Calculated properties

Calculations on a perovskite BaTiO$_{3}$ supercell of 8 formula units with 1 Ti replaced by Sc and another 1 by Ta (lowest arrangement found, stress-free, space group Cm, pseudocubic axes a ≤ b ≤ c, single domain at 0 K and fixed strain) with LDA (remark: the same calculation in r2SCAN+rVV10 missed its lab check; seems to include a switch that may be irreversible; the cell is polar, so this may be a frozen ferroelectric's response) yield a permittivity between fields of ±1 MV/cm (along b) of 175, a polarization induced by 1 MV/cm (along b, in the stiffer sense) of 5.67 μC/cm², an energy density stored at 1 MV/cm (along b, in the stiffer sense) of 2.65 J/cm³, a polarization induced by 1 MV/cm (along b, in the softer sense) of 25.14 μC/cm² and an energy density stored at 1 MV/cm (along b, in the softer sense) of 2.79 J/cm³.
With PBEsol, we obtain for (La, Ga) co-substituted perovskite SrTiO$_{3}$ (2 La on Sr sites and 2 Ga on Ti sites per 8 formula units) (one quasi-random cell, stress-free, space group Cm, pseudocubic axes a ≤ b ≤ c, single domain at 0 K and fixed strain) (remark: the same calculation in r2SCAN+rVV10 missed its lab check; functionals disagree on whether it's polar; seems to include a switch that may be irreversible; the cell is polar, so this may be a frozen ferroelectric's response; omits the quantum motion that keeps real SrTiO3 non-polar) a permittivity between fields of ±1 MV/cm (along a) of 160, a polarization induced by 1 MV/cm (along a, in the stiffer sense) of 10.84 μC/cm², an energy density stored at 1 MV/cm (along a, in the stiffer sense) of 4.29 J/cm³, a polarization induced by 1 MV/cm (along a, in the softer sense) of 17.27 μC/cm² and an energy density stored at 1 MV/cm (along a, in the softer sense) of 4.13 J/cm³.
Calculations on anatase TiO2 ((001) film strained 50% of the way to the lattice of SrRuO3, space group I41/amd, the ideal anatase cell's axes a ≤ b, single domain at 0 K and fixed strain) with r2SCAN+rVV10 with PBEsol's Born charges and ε∞ (remark: this method missed its lab check) yield a permittivity between fields of ±1 MV/cm (normal to the film) of 26.8, a polarization induced by 1 MV/cm (normal to the film) of 2.29 μC/cm² and an energy density stored at 1 MV/cm (normal to the film) of 1.15 J/cm³.
Calculations on an anatase TiO$_{2}$ supercell of 8 formula units with 1 Y and 1 Ta substituting for Ti (lowest arrangement found, stress-free, space group P1, the ideal anatase cell's axes a ≤ b, single domain at 0 K and fixed strain) with LDA (remark: the same calculation in r2SCAN+rVV10 missed its lab check; the cell is polar, so this may be a frozen ferroelectric's response) yield a permittivity between fields of ±1 MV/cm (along a) of 48.9, a polarization induced by 1 MV/cm (along a, in the stiffer sense) of 4.13 μC/cm², an energy density stored at 1 MV/cm (along a, in the stiffer sense) of 2.04 J/cm³, a polarization induced by 1 MV/cm (along a, in the softer sense) of 4.36 μC/cm² and an energy density stored at 1 MV/cm (along a, in the softer sense) of 2.19 J/cm³.
Calculations on TiO$_{2}$ with a rutile-type crystal structure ((110) film clamped to the lattice of RuO2, space group Cmm2, the ideal rutile cell's axes a ≤ b, single domain at 0 K and fixed strain) with PBEsol (remark: the same calculation in r2SCAN+rVV10 missed its lab check; the cell is polar, so this may be a frozen ferroelectric's response; undoped rutile TiO2 comes out much too soft) yield a permittivity between fields of ±1 MV/cm (normal to the film) of 147, a polarization induced by 1 MV/cm (normal to the film) of 12.91 μC/cm² and an energy density stored at 1 MV/cm (normal to the film) of 6.46 J/cm³.
With LDA, we obtain for a SrTiO$_{3}$–BaZrO$_{3}$ perovskite superlattice with (001) orientation (3 and 1 cation planes in turn, stress-free, space group Pc, pseudocubic axes a ≤ b, single domain at 0 K and fixed strain) (remark: the same calculation in r2SCAN+rVV10 missed its lab check; the cell is polar, so this may be a frozen ferroelectric's response; omits the quantum motion that keeps real SrTiO3 non-polar) a permittivity between fields of ±1 MV/cm (normal to the layers) of 78.7, a polarization induced by 1 MV/cm (normal to the layers, in the stiffer sense) of 6.24 μC/cm², an energy density stored at 1 MV/cm (normal to the layers, in the stiffer sense) of 3.02 J/cm³, a polarization induced by 1 MV/cm (normal to the layers, in the softer sense) of 7.51 μC/cm² and an energy density stored at 1 MV/cm (normal to the layers, in the softer sense) of 3.81 J/cm³.
Calculations on TiO$_{2}$ with a rutile-type crystal structure ((111) film at -1% biaxial strain, space group C2/m, the ideal rutile cell's axes a ≤ b, single domain at 0 K and fixed strain) with LDA (remark: the same calculation in r2SCAN+rVV10 missed its lab check; undoped rutile TiO2 comes out much too soft) yield a permittivity between fields of ±1 MV/cm (normal to the film) of 219, a polarization induced by 1 MV/cm (normal to the film) of 19.31 μC/cm² and an energy density stored at 1 MV/cm (normal to the film) of 8.55 J/cm³.
With PBEsol, we obtain for perovskite SrTiO$_{3}$ with 1 Ti replaced by Hf in a supercell of 4 formula units ((001) film clamped to the lattice of SrVO3, space group P4, pseudocubic axes a ≤ b, single domain at 0 K and fixed strain) (remark: the same calculation in r2SCAN+rVV10 missed its lab check; for one orientation of the dopants; the cell is polar, so this may be a frozen ferroelectric's response; omits the quantum motion that keeps real SrTiO3 non-polar) a permittivity between fields of ±1 MV/cm (normal to the film) of 41.6, a polarization induced by 1 MV/cm (normal to the film, in the stiffer sense) of 3.44 μC/cm² and an energy density stored at 1 MV/cm (normal to the film, in the stiffer sense) of 1.69 J/cm³.
With PBEsol, we obtain for TiO$_{2}$ with a rutile-type crystal structure ((001) film clamped to the lattice of RhO2, space group P42/mnm, the ideal rutile cell's axes a ≤ b, single domain at 0 K and fixed strain) (remark: the same calculation in r2SCAN+rVV10 missed its lab check; undoped rutile TiO2 comes out much too soft) a permittivity between fields of ±1 MV/cm (normal to the film) of 295, a polarization induced by 1 MV/cm (normal to the film) of 26.02 μC/cm² and an energy density stored at 1 MV/cm (normal to the film) of 11.39 J/cm³.
Calculations on Al-doped, O-deficient anatase TiO$_{2}$ (4 Al_Ti + 2 V_O in 16 f.u.) (lowest arrangement found, stress-free, space group P-1, the ideal anatase cell's axes a ≤ b, single domain at 0 K and fixed strain) with PBEsol (remark: the same calculation in r2SCAN+rVV10 missed its lab check; a lower form of the anatase cell exists) yield a permittivity between fields of ±1 MV/cm (along b) of 24.7, a polarization induced by 1 MV/cm (along b) of 2.10 μC/cm² and an energy density stored at 1 MV/cm (along b) of 1.05 J/cm³.
Calculations on a rock-salt MgO supercell with 1 of its 16 Mg atoms replaced by Be ((001) film clamped to the lattice of TiN, space group Cm, pseudocubic axes a ≤ b, single domain at 0 K and fixed strain) with PBEsol (remark: not checked against measurements; r2SCAN+rVV10 misses the rise in permittivity seen in real (Be,Mg)O films) yield a permittivity between fields of ±1 MV/cm (normal to the film) of 10.3, a polarization induced by 1 MV/cm (normal to the film, in the stiffer sense) of 0.82 μC/cm² and an energy density stored at 1 MV/cm (normal to the film, in the stiffer sense) of 0.41 J/cm³.
Calculations on perovskite SrTiO$_{3}$ with 1 Ti replaced by Hf in a supercell of 4 formula units ((001) film clamped to the lattice of LaNiO3, space group P4, pseudocubic axes a ≤ b, single domain at 0 K and fixed strain) with PBEsol (remark: the same calculation in r2SCAN+rVV10 missed its lab check; for one orientation of the dopants; the cell is polar, so this may be a frozen ferroelectric's response; omits the quantum motion that keeps real SrTiO3 non-polar) yield a permittivity between fields of ±1 MV/cm (normal to the film) of 42.0, a polarization induced by 1 MV/cm (normal to the film, in the stiffer sense) of 3.43 μC/cm² and an energy density stored at 1 MV/cm (normal to the film, in the stiffer sense) of 1.67 J/cm³.